- NbCrN (P4/nmm), neutral B interstitial, 24-atom cell, from the pure elements: BLYP (remark: doubtful: it includes the strain energy of another functional's geometry) formation energy 2.3 eV
- trigonal MoN$_{4}$Ta$_{2}$W (#156), W$_{Ta}^{0}$ center (site 2 of 2), 32-site supercell, all Δμ = 0 relative to the elemental phases: SevenNet-l3i5 (machine-learned potential) formation energy 1.7 eV
- tetragonal Cu$_{4}$Rh (#87), V$_{Rh}^{0}$ center, 30-atom host supercell, Rh-rich regime: r2SCAN meta-GGA formation energy 0.8 eV
- hexagonal Sc$_{5}$Sn$_{3}$ (#193), V$_{Sc}^{0}$ center (15-fold site), 32-atom host supercell, Sn-rich regime: GGA-PBEsol formation energy 1.8 eV
- tetragonal Cl$_{5}$Cs$_{2}$Tl (#107), V$_{Tl}^{0}$ center, 32-site supercell, all Δμ = 0 relative to the elemental phases: PET-OMat-S+D3(BJ) (machine-learned potential) formation energy 3.8 eV
- rhombohedral S$_{4}$Sb$_{2}$Sr$_{3}$Te$_{2}$ (#166), V$_{S}^{0}$ center (next to 3 Sb and 3 Sr), 33-site supercell, all Δμ = 0 relative to the elemental phases: r2SCAN+D3(BJ) formation energy 2.9 eV
- TiCuAl (Amm2), neutral Cu-on-Ti antisite (next to 5 Al, 7 Cu and 4 Ti), 36-atom cell, from the pure elements: MACE-MPA-0 (machine-learned potential) formation energy 0.8 eV
- Be17Ta2 (R-3m), neutral Ta vacancy, 38-atom cell, Be-rich: PET-OMat-S (machine-learned potential) formation energy 1.5 eV
- rhombohedral Ag$_{3}$Se$_{3}$Sn (#148), Sn$_{Ag}^{0}$ center, 28-site supercell, all Δμ = 0 relative to the elemental phases: r2SCAN meta-GGA formation energy -0.3 eV
- monoclinic Ga$_{5}$In$_{3}$P$_{8}$ (#8), Ga$_{i}^{0}$ center, 48-site supercell, all Δμ = 0 relative to the elemental phases: optB88-vdW (remark: doubtful: it includes the strain energy of another functional's geometry) formation energy 3.4 eV
- cubic AgAt (silver astatide) (#216), V$_{At}^{0}$ center, 32-atom host supercell, At-rich regime: DFT-LDA (remark: doubtful: it includes the strain energy of another functional's geometry) formation energy 2.1 eV
- orthorhombic CSi$_{13}$ (#44), C$_{Si}^{0}$ center (site 3 of 7), 28-atom host supercell, C-rich regime: DFT-LDA (remark: doubtful: it includes the strain energy of another functional's geometry) formation energy 2.3 eV